Simulation summary

Within PBEsol, Ge3SeTe2 [P3m1] (remark: doubtful) is found to have a harmonic mean of the directional hole effective masses of 0.078 m_0.
Within SOGGA, a neutral Se-on-Te antisite defect (site 3 of 5) in Sb4 Se1 Te5 [#8] (30-atom simulation cell) is found to have a computed widest gap in the density of states around EF of 0.210 eV and a computed HOMO-LUMO gap of 0.210 eV.
A neutral B-on-Fe antisite defect (3-fold site) in B5 Fe12 Si1 [#71] (relative to the pure elements, supercell of 36 atoms) was studied in PBEsol (remark: doubtful: the run may have ended in a false, metastable or unconverged electronic or spin state), where its formation energy equals 1.3 eV.
Neutral interstitial F in Bi1 Cd1 Cl6 K1 [#149] (relative to the pure elements, supercell of 27 atoms) was studied in r2SCAN+D3(BJ), where its formation energy equals -0.9 eV.